VTa₂P₃ [#174]
functional: vdW-DF-cx
volume: 16.9 Å³ per atom

Al6N3PAs2 [Cm]
functional: revPBE+D3(BJ)
volume: 14.7 Å³ per atom